We ran r2SCAN with HSE06 band edges on Hf2Ga on AlN(000-1) (remark: this method failed its lab check) and found that its n-type Schottky barrier is 1.68 eV and its p-type Schottky barrier is 3.92 eV. When nickel diantimonide/germanium(111) is calculated with r2SCAN with HSE06 band edges (remark: this method failed its lab check), the n-type Schottky barrier is 0.71 eV and the p-type Schottky barrier is -0.05 eV. We ran r2SCAN+rVV10 with HSE06 band edges on the palladium(110)/ML molybdenum diselenide junction (remark: this method failed a lab check: a barrier's change between two contacts, against spectra) and found that its n-type Schottky barrier is 0.963 eV and its p-type Schottky barrier is 0.842 eV. When the PdBi2/ML hafnium disulfide junction is calculated with r2SCAN+rVV10 with HSE06 band edges (remark: this method failed a lab check: a barrier's change between two contacts, against spectra), the n-type Schottky barrier is 0.239 eV and the p-type Schottky barrier is 1.814 eV. When vanadium tetraphosphide/zinc oxide (0001) is calculated with r2SCAN with HSE06 band edges (remark: this method failed its lab check), the n-type Schottky barrier is -0.20 eV and the p-type Schottky barrier is 2.69 eV. When hexagonal tantalum disilicide (0001) on top of orthorhombic BaCu2S2(001) is calculated with r2SCAN+rVV10 with HSE06 band edges (remark: this method failed a lab check: a barrier's change between two metals on one substrate), the n-type Schottky barrier is 1.41 eV and the p-type Schottky barrier is 0.62 eV. When Pm-3m ZrRh3(110) on Pm-3m LaAlO3(110) is calculated with r2SCAN+rVV10 with HSE06 band edges (remark: this method failed a lab check: a barrier's change between two metals on one substrate), the n-type Schottky barrier is 1.20 eV and the p-type Schottky barrier is 3.66 eV. We ran r2SCAN+rVV10 with HSE06 band edges on Pm-3m MgPd(100) on P-3m1 SrMg2Bi2(10-11) (remark: this method failed a lab check: a barrier's change between two metals on one substrate) and found that its n-type Schottky barrier is 0.51 eV.